## 4-atom rhodium cluster on oxygen-covered Ru(0001) (1/4 monolayer, hcp hollows, 2×2), most stable configuration found, no reaction with the surface
r2SCAN+rVV10 results
remark: this method missed its lab check; a larger cell may hold a lower, longer shape; rests on an intact structure that is metastable against reacting with the surface; the slab's magnetism may be an artefact
excess energy per atom relative to the bulk metal: 1.17 eV
energy released per atom on forming the adsorbed cluster from free gas-phase atoms (positive if exothermic): 4.62 eV
fragmentation energy into adsorbed clusters of 2 and 2 atoms: 1.03 eV

## polar orthorhombic (Pca21) ZrO2 with Y on 3.12% of the cation sites and F on 1.56% of the anion sites, stress-free, one quasi-random Zr31YO63F cell
HSE results
one third of the trace of the static dielectric tensor at fixed strain: 24.5
static relative permittivity εr along the long axis a at constant strain: 20.8
static dielectric tensor component ε22 at constant strain: 26.4
static relative permittivity εr along the polar c-axis at constant strain: 26.4

## alpha-quartz silica, Sn–H complex (Sn_Si–H_i), charge +1, atom: Si with 4 O at 1.59 to 1.71 Å, 2.3 Å from the defect
r2SCAN ΔSCF results
remark: such values missed their lab check; the frozen core may make Si's shifts 10 to 20% too large
Si 2p binding energy shift with respect to the pristine bulk: 1.45 eV
Si 2p BE shift due to initial-state effects, relative to the perfect lattice: 1.49 eV
final-state contribution to the Si 2p core-level shift relative to the perfect crystal: -0.04 eV

## gaseous OsS⁻, quartet, anion of: osmium monosulfide
ωB97X-D3(BJ) results
vibrational zero-point energy: 0.032 eV
harmonic wavenumber (ωe): 513 1/cm

## Br + Re system (two neutral atoms in free space), lowest electronic state found, relative to the separated-atom limit
scalar-relativistic MP2 results
remark: not checked against measurements
interaction energy at a separation of 0.5 Å: 3098.0 eV
interaction energy at a separation of 0.6 Å: 1617.3 eV
interaction energy at a separation of 0.7 Å: 905.6 eV
interaction energy at a separation of 0.8 Å: 541.0 eV
interaction energy at a separation of 0.9 Å: 335.3 eV
interaction energy at a separation of 1 Å: 211.8 eV

## cleavage of adsorbed SiCl2F2 into adsorbed SiCl2F and one F adatom on the Si-terminated (021) face of TiSi2 in the C49 structure (lattice constants ordered a < c < b)
harmonic transition-state theory on RPBE//rev-vdW-DF2 results
base-10 logarithm of the per-site reverse rate constant in s⁻¹ at 300 °C and unit coverages: 1.4
log₁₀ of the surface reaction probability per collision from the gas phase at 300 °C: -15.5

## F_O in amorphous In-Ga oxide (In:Ga = 3:1), replacing O that was bonded to In at 2.15, 2.16, 2.17 and 2.21 Å, Fermi energy at the conduction band edge, with respect to ½F2 and ½O2
r²SCAN results
remark: a learned potential made the glass; not checked against measurements; one site in one model; in a larger cell the conduction band may take its electrons
E_f (q = -1): 0.95 eV

## gas-phase reaction Mo(CH2CHCH2)Cp(CO)2 → Mo(CH2CHCH2)(CO)2 + Cp
r2SCAN+rVV10//PBE0-D3(BJ) results
remark: not checked against measurements; a ground state's spin is unsure
ΔH_298K of reaction: 458.6 kJ mol⁻¹

## AlCl3 adsorbed on Al/Rh-terminated RhAl(110)
optB88-vdW//rev-vdW-DF2 results
remark: the same calculation in rev-vdW-DF2 missed its lab check
E_ads (negative if bound): -1.94 eV
formation energy (reference species: Al(s), HCl(g), H2(g)): -5.23 eV

## fluorinated bixbyite Y2O3(111) with 3.1 F/nm², reaction Y* + F* + Hacac(g) → Y(acac)* + HF(g) at a top Y atom (originally bonded to 3 O and 3 F), 1.94 nm² surface cell
RPBE//r2SCAN+rVV10 results
remark: not checked against measurements; a state may be metastable
reaction energy ΔE for taking up the ligand: 1.02 eV

## Ge + Sn system (two neutral atoms in free space), lowest electronic state found, relative to the separated-atom limit
scalar-relativistic Hartree-Fock results
remark: not checked against measurements
interaction energy at a separation of 2.2 Å: -0.083 eV

## a free-standing (011) film of 8 cation layers cut from polar orthorhombic (Pca21) HfO2, polar axis c, 1×2 cell, with 1 × (OH⁻ added on the positive face and H⁺ added on the negative face) per 74 Å² cell
r2SCAN+rVV10 results
remark: not checked against measurements
energy of the parent bulk crystal relative to the bulk monoclinic (P21/c) phase: 44.8 meV per cation

## amorphous multicomponent oxide with In, Ga and Zn cations in a mole ratio of 10:1:1, In atom (bonded to 5 O at 2.05 to 2.29 Å), no defects, quench #1
r2SCAN with semicore states results
remark: such values missed their lab check, which had only other elements; a learned potential made the glass
¹¹⁵In nuclear quadrupole coupling constant (C_Q): 202 MHz

## the reaction BHN(C(CH3)(NCH(CH3)2))(CH(CH3)2)* → BN(C(CH3)(NCH(CH3)2))(CH(CH3)2)* + H* on Co(0001)
RPBE//rev-vdW-DF2 results
remark: not checked against measurements
reaction energy at infinite separation of the adsorbed species: -0.35 eV

## MoO2Cl2/a-InGaZnO4 with 6.9 surface OH groups per nm², coverage 0.86 per nm², reacted: split into MoO2Cl (on O) and Cl (on Ga), 1 Mo-Cl bond opened
rev-vdW-DF2//r2SCAN+rVV10 results
remark: not checked against measurements; one small patch, and a learned potential made the glass; the surface is metastable, as it has a lower form; other products may be lower
energy of reactive adsorption from the gas phase, negative for exothermic adsorption: -1.93 eV

## amorphous multicomponent oxide with In, Ga and Zn cations in a mole ratio of 2:2:1, O atom (bonded to 2 In, 1 Ga and 1 Zn; 2.52 Å from the defect) at interstitial H (charge -1; as H on metal; nearest metals In at 1.8 Å, In at 1.9 Å, Ga at 2.7 Å, Ga at 3.2 Å and In at 3.4 Å)
HSE06 on r2SCAN geometries results
remark: such values missed their lab check; a learned potential made the glass; usually not the lowest form at this charge
¹⁷O quadrupole coupling C_Q (eQV_zz/h): -2.16 MHz

## wurtzite AlN with Zn on 12.5% of the cation sites and Hf on 12.5% of the cation sites, stress-free, one quasi-random Al36Zn6Hf6N48 cell
r2SCAN+rVV10 results
remark: this method missed its lab check
square of the thickness-mode electromechanical coupling factor kt: 13.3 %

## Ta4N5 (I4/m), interstitial Co diffusion
r²SCAN results
QTAIM charge of Co in the ground-state configuration: 0.87 e
magnetic moment of Co in the lowest-energy state: 1.91 μB
relaxation volume in the lowest-energy state: 3.6 Å³
minimum Co-N distance in the ground state: 2.17 angstrom

## anti-Th3P4-type La4Sb3, at the r2SCAN equilibrium geometry
HSE results
remark: without dispersion, so weakly bound layers or chains may lie too far apart
average Fermi velocity: 2.66 ×10⁵ m/s

## a-In-Ga-Zn-O (In:Ga:Zn = 2:1:1) containing an H_i defect, 171-atom cell, configuration 8
HSE06 (relaxed in HSE06) + transition-state theory with r2SCAN prefactors results
remark: a learned potential made the glass; the activation energy is too high, to judge by measurements
Ea of defect diffusion in charge state +1, 100–400 °C: 1.60 eV
lg(D0 / cm² s⁻¹), charge state +1, Arrhenius fit over 100–400 °C: -1.5

## amorphous In2O3 (a-In2O3), In atom (bonded to 5 O at 2.06 to 2.22 Å), no defects, quench #2
LAK on r2SCAN geometries results
remark: such values missed their lab check, which had only other elements; a learned potential made the glass
¹¹⁵In nuclear quadrupole coupling constant (C_Q): 227 MHz

## gas-phase dissociation TaEtCl4 → TaCl4 + C2H5
PBE0-D3(BJ)//ωB97X-D3(BJ) results
remark: not checked against measurements
D_0: 2.18 eV

## aluminum-doped monoclinic ZrO2, S.G. P21/c, 6.25% cation-site doping, O-site vacancies 1.56% compensating and 3.12% uncompensated, relaxed lattice parameters and positions (zero stress), one Zr30Al2O61 SQS, no configurational averaging
GGA-PBEsol results
remark: not checked against measurements; the gap is narrow, which makes responses unsure
one third of the trace of the static dielectric tensor at fixed strain: 20.4
average ion-clamped dielectric constant ε∞: 6.03
smallest principal component of the clamped static dielectric tensor: 16.6
intermediate principal component of the static permittivity tensor (clamped): 21.1
ε_max^S (static, largest principal value): 23.5

## monolayer WSe2 sandwiched between two MoSe2 monolayers in AbA BcB CbC registry (lettered from the bottom), atomic planes listed from the bottom, A/B/C for anions, layers strained to share one in-plane unit cell
r2SCAN+rVV10 results
remark: not checked against measurements
interlayer spacing between layers 1 and 2 from the bottom (nearest atomic planes): 3.269 angstrom
interlayer spacing between layers 2 and 3 from the bottom (nearest atomic planes): 3.260 angstrom

## the gas-phase dissociative electron attachment e⁻ + HfCl(OEt) → HfCl⁻ + OEt
ωB97M-V//ωB97X-D3(BJ) results
remark: not checked against measurements; the spin-orbit correction may lower a closed shell slightly too much; a structure keeps a stray imaginary mode
reaction threshold energy from thermochemistry at 0 K: 4.98 eV

## Br-adsorbed Au(100) (θ = 5.9 Br/nm², initially adsorbate-free surface), reaction 1/2 Br2(g) → Br(surface), 1.34 nm² surface cell
rev-vdW-DF2//r2SCAN+rVV10 results
remark: r2SCAN+rVV10 missed its lab check
mean ΔE_rxn from zero up to this coverage: -1.21 eV
interval-averaged reaction energy (coverage from 3.0/nm² to the current coverage): -1.14 eV

## wurtzite Al0.67Sc0.33N doped with 8.33% B on the cation sites, (0001) film, -2% epitaxial strain, one Al28Sc16B4N48 SQS supercell
r2SCAN+rVV10 results
remark: not checked against measurements
a-axis length: 3.180 angstrom
lattice constant c: 5.040 angstrom

## Al8Mo3 (C2/m), 0.2 at.% excess Mo, monoclinic angle β = 101°
PBEsol + transition-state theory with r2SCAN vibrations results
remark: the same calculation in r2SCAN missed its lab check on diffusion in compounds; a lower path may exist
diffusion activation energy Q of Mo along [010] for net transport, not tracer diffusion, at 300 °C: 2.27 eV
log10 of the mass-transport (non-tracer) diffusion coefficient of Mo along the b axis in cm²/s at 100 °C: -35.9
log10 of the mass-transport (non-tracer) diffusion coefficient of Mo along the b axis in cm²/s at 300 °C: -25.2
log10 of the mass-transport (non-tracer) diffusion coefficient of Mo along the b axis in cm²/s at 400 °C: -22.3

## reaction Rh(acac)(CO)* → Rh(acac)* + CO* on Rh(111), acac: acetylacetonate
RPBE//rev-vdW-DF2 results
forward activation barrier from the adsorbed reactant: 0.42 eV

## C segregated to the coincidence interface between Ru(0001) and Ta-terminated TaN(0001) in the WC structure, 1 solute per 1.01 nm², 16:13 surface unit cell match, twist angle 13.9°, TaN strain 2.2% and 2.2%
GGA-PBEsol results
remark: the same calculation in r2SCAN missed its lab check; an idealized interface, with no sites tried inside the TaN; the conductor would break within itself first
Rice-Wang ΔW_sep per solute, solute retained on the cleaved TaN surface (< 0 embrittling): 0.39 eV

## peroxo species hosting self-trapped holes (charge state +2) in amorphous In-Ga-Zn-O (cation composition 1:3:6), within a few Å of an O site at EV, original Zn–O bond distances 1.93/2.02/2.03/2.13 Å
r²SCAN results
remark: a learned potential made the glass; not checked against measurements, and a related check on crystals missed; a single hole may be bound too weakly; one site in one model; includes a lasting rearrangement of the glass; a lower form of another sort isn't counted; the holes would rather be in the valence band
effective electron–electron correlation energy U: -0.61 eV

## indium gallium oxide (amorphous, 2 In per 1 Ga), O atom (bonded to 3 In and 1 Ga; 2.09 Å from the defect) at interstitial H (charge -1; as a hydroxyl; nearest metals In at 2.4 Å, In at 2.5 Å, In at 2.6 Å, Ga at 2.8 Å and In at 3.1 Å)
HSE06 on r2SCAN geometries results
remark: such values missed their lab check; a learned potential made the glass; the structure isn't a minimum in HSE06; it may ionize in a larger cell; metals trap two of the electrons, and in HSE06 such forms are almost never as stable as charge +1
¹⁷O quadrupole coupling C_Q (eQV_zz/h): 3.52 MHz